Calculated properties

bare TiN(100), reaction [CH3O]* + Ru(PhEt)(Et-chd) → [CH3O]Ru(PhEt)* + Et-chd (Ru(PhEt)(Et-chd) = (1-ethyl-1,4-cyclohexadiene)(ethylbenzene)ruthenium) at a full inhibitor layer of trimethoxy(propyl)silane (bound by Si(nPr)(OMe)3 → SiC5H13O2* + CH3O*; 1.7 per nm²), less one molecule per cell,, 1.78 nm² cell, gas at 10 Pa
functional: transition-state theory on r2SCAN+rVV10
remark: not checked against measurements; a spectator ligand has slipped on or left its metal; from a constrained structure, not a true saddle; the separated products may be too high; with estimated vibrations
log10 of the net rate per site in s⁻¹ at 350 °C, ignoring competing reactions: -16.0